Computed values

Formula  Space group  Case  measured  Method  Result
tin magnesium oxide (Sn5MgO6)  P4mm, #99  -  -  DFT (LDA)  hole effective mass m_h* harmonically averaged over directions 1.494 m₀
rubidium titanium platinum bromide (Rb4TiPtBr12)  P-3m1, #164  under biaxial strain of +1.6% in the (0001) plane  -  DFT-PBEsol  strain along the (0001) plane normal -0.370 %
β-SnF2  P212121, #19  uniaxially strained by +2% along [100]  -  rev-vdW-DF2  d_max from Sn to its first coordination shell 2.371 Å; average lateral strain -0.493 %
ordered Zr0.25Ti0.75Si  Pm, #6  -  -  DFT (LDA)  density of states within about 0.2 eV of the Fermi energy 0.300 states/eV per atom
FeAl  Pm-3m  -2% uniaxial strain along [001]  -  DFT-PBEsol  minimum optical phonon frequency ω_min at the Γ point (imaginary modes negative) 359.9 cm^-1
LiF2H  R-3m, #166  under biaxial strain of +1% in the (0001) plane  -  GW (G0W0 from PBE)  theoretical lowest direct bandgap 12.57 eV
lithium zinc tin selenide (Li2ZnSnSe4)  I-4, #82  under biaxial strain of +2% in the (001) plane  unstrained Li2ZnSnSe4 (monoclinic, Pc): density 4.362 g/cm³ (calculated from X-ray cell)  DFT-PBE  unit-cell parameter a 6.104 Å; lattice parameter c 11.12 Å; ρ 4.117 g/cm³; ⟨d_NN⟩ 2.528 Å; smallest first-neighbour distance of tin 2.576 Å; d_max from Sn to its first coordination shell 2.576 Å
ordered Ga0.6Al0.4Sb  R3m, #160  -  Ga0.6Al0.4Sb (alloy, F-43m): band gap 1.16 eV (300 K, cast ingot, p-type 8.6e17 to 2.8e18 cm-3, optical)  HSEsol  theoretical electronic band gap 1.05 eV
Co3Pt3Cu2  R3m  -  -  DFT-r2SCAN  net magnetic moment μ 0.80 μB per atom
platinum sulfide (PtS2)  P-3m1, #164  -  density 7.66 g/cm³ (298 K), a = 3.54, c = 5.02 Å (CdI2 type (C6))  PBE+D3(BJ)  ρ 8.315 g/cm³; ⟨d_NN⟩ 2.392 Å; unit-cell parameter a 3.579 Å; lattice parameter c 4.665 Å; minimum nearest-neighbour distance for Pt 2.392 Å
AsNbO4  P-1, #2  -  -  DFT-PBEsol  minimum optical phonon frequency ω_min at the Γ point (imaginary modes negative) 68.52 cm^-1; average high-frequency dielectric constant 5.500; n_∞ (orientational average) 2.345
Zn2SnPCl3  P4/mmm, #123  -  -  DFT-PBE  ρ 4.053 g/cm³; ⟨d_NN⟩ 2.666 Å; unit-cell parameter a 5.332 Å; lattice parameter c 5.575 Å; ⟨d_NN⟩ (Zn site, 6-fold coordination) 2.706 Å